Computed values

Zn2In3 [P4/mbm], (100) surface, 7.2 Å film by r2SCAN meta-GGA => ⟨d_NN⟩ 2.757 Å, film thickness (nucleus to nucleus) 5.851 Å, minimum interatomic distance 2.586 Å
Co2Cu5(100) surface [C2/m], 8.2 Å thick film by DFT (PBEsol) => ⟨d_NN⟩ 2.404 Å, film thickness (nucleus to nucleus) 7.484 Å, minimum interatomic distance 2.295 Å
Y5Bi4S(110) surface [I4/m], 20.4 Å thick film by r2SCAN meta-GGA => ⟨d_NN⟩ 2.975 Å, film thickness (nucleus to nucleus) 19.63 Å, minimum interatomic distance 2.727 Å
epsilon-Au3In(001) surface, 5.1 Å thick film by r2SCAN meta-GGA => ⟨d_NN⟩ 2.796 Å, film thickness (nucleus to nucleus) 2.817 Å, minimum interatomic distance 2.789 Å
In3Te2(11-20) surface [R-3m], 8.6 Å thick film by DFT (PBEsol) => ⟨d_NN⟩ 2.969 Å, film thickness (nucleus to nucleus) 6.911 Å, minimum interatomic distance 2.921 Å
LaYGa2Al2(11-20) surface [P-3m1], 4.3 Å thick film by r2SCAN meta-GGA => ⟨d_NN⟩ 2.710 Å, film thickness (nucleus to nucleus) 3.245 Å, minimum interatomic distance 2.535 Å
L12 MgPt3(111) surface, 11.3 Å thick film by r2SCAN meta-GGA => ⟨d_NN⟩ 2.741 Å, film thickness (nucleus to nucleus) 9.284 Å, minimum interatomic distance 2.721 Å
Fe4Ni5(100) surface [I4/mmm], 11.3 Å thick film by r2SCAN meta-GGA => ⟨d_NN⟩ 2.432 Å, film thickness (nucleus to nucleus) 10.16 Å, minimum interatomic distance 2.385 Å
MgCuP(001) surface [P4/nmm], 18.3 Å thick film by HSE06 hybrid DFT => ⟨d_NN⟩ 2.517 Å, film thickness (nucleus to nucleus) 16.22 Å, minimum interatomic distance 2.438 Å
RbLiBr2 [Immm], (100) surface, 10.7 Å film by HSE06 hybrid DFT => ⟨d_NN⟩ 2.686 Å, film thickness (nucleus to nucleus) 8.631 Å, minimum interatomic distance 2.393 Å
Zr4TaC4(100) surface [I4/m], 7.3 Å thick film by r2SCAN meta-GGA => ⟨d_NN⟩ 2.162 Å, film thickness (nucleus to nucleus) 6.516 Å, minimum interatomic distance 2.029 Å
TiMo2(110) surface [I4/mmm], 11.0 Å thick film by r2SCAN meta-GGA => ⟨d_NN⟩ 2.640 Å, film thickness (nucleus to nucleus) 8.736 Å, minimum interatomic distance 2.581 Å
Au8Ag3, thin film exposing the (100) face, ~13 Å thick ({510} of the parent cubic lattice), outermost Au replaced by Cu by DFT (PBEsol) => ⟨d_NN⟩ 2.772 Å, geometric thickness (center to center of the outermost atoms) 11.89 Å, nearest-neighbor distance between a substituted site and the rest of the film 2.527 Å
ordered Sn0.5Ge0.5Te(010) surface [Cm], 6.4 Å thick film by DFT (PBEsol) => ⟨d_NN⟩ 2.760 Å, film thickness (nucleus to nucleus) 4.357 Å, minimum interatomic distance 2.559 Å
MgBeSn2As4(100) surface [I-4], 14.4 Å thick film by HSE06 hybrid DFT => ⟨d_NN⟩ 2.409 Å, film thickness (nucleus to nucleus) 14.56 Å, minimum interatomic distance 2.252 Å
YScAgZn [F-43m], (110) surface, 9.8 Å film by r2SCAN meta-GGA => ⟨d_NN⟩ 2.878 Å, film thickness (nucleus to nucleus) 7.794 Å, minimum interatomic distance 2.846 Å
TeSe(010) surface [P212121], 16.4 Å thick film by DFT (PBEsol) => ⟨d_NN⟩ 2.604 Å, film thickness (nucleus to nucleus) 14.30 Å, minimum interatomic distance 2.492 Å
Ta2Nb, thin film exposing the (10-10) face, ~12 Å thick ({211} of the parent cubic lattice), outermost Ta replaced by Cr by DFT (PBEsol) => ⟨d_NN⟩ 2.629 Å, geometric thickness (center to center of the outermost atoms) 9.873 Å, nearest-neighbor distance between a substituted site and the rest of the film 2.466 Å
ZrTa2Fe3 [P4/mmm], (110) surface, 8.6 Å film by r2SCAN meta-GGA => ⟨d_NN⟩ 2.580 Å, film thickness (nucleus to nucleus) 6.934 Å, minimum interatomic distance 2.523 Å
GaAl2N2P(11-20) surface [P3m1], 8.3 Å thick film by r2SCAN meta-GGA => ⟨d_NN⟩ 1.945 Å, film thickness (nucleus to nucleus) 8.047 Å, minimum interatomic distance 1.815 Å
Ge2Sb4STe7 [Pm], atomically thin sheet, 1 ML by r2SCAN+rVV10 => ⟨d_NN⟩ 2.876 Å, geometric thickness (center to center of the outermost atoms) 11.18 Å, lattice parameter a 4.171 Å, b-axis lattice constant 7.213 Å
NiAgZn4(100) surface [C2/m], 12.9 Å thick film by r2SCAN meta-GGA => ⟨d_NN⟩ 2.500 Å, film thickness (nucleus to nucleus) 11.16 Å, minimum interatomic distance 2.423 Å
WMo2ReS8 [Cm], atomically thin sheet, 2L by r2SCAN+D3(BJ) => ⟨d_NN⟩ 2.392 Å, geometric thickness (center to center of the outermost atoms) 9.226 Å, average interlayer distance d 6.126 Å
C49 HfGe2(110) surface, 7.3 Å thick film by r2SCAN meta-GGA => ⟨d_NN⟩ 2.615 Å, film thickness (nucleus to nucleus) 5.832 Å, minimum interatomic distance 2.556 Å
LaRhSi2(001) surface [Cmcm], 4.2 Å thick film by DFT (PBEsol) => ⟨d_NN⟩ 2.524 Å, film thickness (nucleus to nucleus) 2.083 Å, minimum interatomic distance 2.313 Å
ZrNbSe4 [P2/m], atomically thin sheet, 2L by r2SCAN+D3(BJ) => ⟨d_NN⟩ 2.624 Å, geometric thickness (center to center of the outermost atoms) 9.446 Å, average interlayer distance d 6.193 Å
zinc-blende AlAs [F-43m], (110) surface, 12.1 Å film by r2SCAN meta-GGA => ⟨d_NN⟩ 2.437 Å, film thickness (nucleus to nucleus) 10.47 Å, minimum interatomic distance 2.417 Å
Pb4SnSe5(100) surface [Immm], 4.3 Å thick film by r2SCAN meta-GGA => ⟨d_NN⟩ 2.798 Å, film thickness (nucleus to nucleus) 2.114 Å, minimum interatomic distance 2.732 Å
FeCo5Al4(110) surface [P4/mmm], 4.0 Å thick film by DFT (PBEsol) => ⟨d_NN⟩ 2.415 Å, film thickness (nucleus to nucleus) 2.447 Å, minimum interatomic distance 2.317 Å
CrRu5Al4(101) surface [P4/mmm], 11.6 Å thick film by r2SCAN meta-GGA (remark: doubtful) => ⟨d_NN⟩ 2.509 Å, film thickness (nucleus to nucleus) 10.74 Å, minimum interatomic distance 2.424 Å
marcasite FeS2(100) surface [Pnnm], 11.0 Å thick film by r2SCAN meta-GGA => ⟨d_NN⟩ 2.160 Å, film thickness (nucleus to nucleus) 10.56 Å, minimum interatomic distance 2.099 Å
Co5Pd(110) surface [P4/mmm], 7.2 Å thick film by DFT (PBEsol) => ⟨d_NN⟩ 2.376 Å, film thickness (nucleus to nucleus) 5.815 Å, minimum interatomic distance 2.324 Å